Computed values

Compound	Case	Theory	Result
earliest transition state on the aqueous H2O2 oxidation path of the Al-As bond of the AlAs cluster AlCl2(H2O)-AsH2	3 further explicit waters, etchant at 1 mol/L, multistep oxidation; at this point: H transfer	B3LYP-D4/C-PCM	Al–As distance to the leaving group 2.459 Å; imaginary frequency magnitude 1094 cm^-1
second transition state for Al–As bond cleavage in AlCl2(H2O)-AsH2 (AlAs cluster model) by HF in aqueous solution	3 further explicit waters, etchant at 1 mol/L, direct path with no adduct; at this point: Al-F forms, Al-As breaks and 2 H transfers	B3LYP-D4/C-PCM	Al–As distance to the leaving group 2.539 Å; imaginary frequency magnitude 80 cm^-1; interatomic distance r(Al-F) for the developing bond 2.718 Å; angle θ between the incipient bond and the bond to the leaving group (LG) 171 deg